amorphous HfO2 surface with an OH density of 6.7 nm⁻², reaction O-H* + HfCl4 → O-HfCl3* + HCl at a full inhibitor layer of butyltrihydroxysilane (bound by Si(nBu)(OH)3 + OH* → SiC4H11O3* + H2O; 4.2 per nm²), slab cell with a surface area of 1.19 nm²
functional: HSE06-D3(BJ)//r²SCAN+rVV10
remark: not checked against measurements; one patch of a glass that a learned potential made; other bonds change too; the reference layer relaxed to a lower form
ΔE, separated reactants → separated products: 0.03 eV